Simulation summary

r2SCAN meta-GGA gives LaCuSnSeS2 (Cmcm) an effective hole mass parallel to b of 0.91 mₑ, a hole effective mass along the a axis of 1.1 mₑ and a hole effective mass along the c axis of 5.2 mₑ.
r2SCAN meta-GGA predicts that monoclinic CaCN2 (calcium cyanamide) (P2_1/c, #14) has a hole effective mass at 4° from the a axis of 3.0 mₑ, an effective hole mass parallel to b of 3.8 mₑ and a mh* (4° from c*) of 15 mₑ.
r²SCAN+U gives orthorhombic CrAsO4 (chromium arsenate) (Imma, #74) a hole effective mass along the c axis of 14 mₑ, a hole effective mass along the a axis of 26 mₑ and an effective hole mass parallel to b of 35 mₑ.
r²SCAN+rVV10 predicts that C14H8N6S2 (P-1) has a hole effective mass mh* at 4° from [010] of 3.8 mₑ, a hole effective mass at 22° from the normal to the bc plane of 18 mₑ and a hole mass along an axis tilted 13° from [101] of 30 mₑ.